When electrons in BaCaMgTe3 [Cmcm] is calculated with HSE06 with spin–orbit coupling, the Seebeck coefficient at 600 K (doping 1e+18 per cm³) is -479 μV/K, the Seebeck coefficient at 600 K (doping 1e+19 per cm³) is -284 μV/K and the Seebeck coefficient at 600 K (doping 1e+20 per cm³) is -115 μV/K.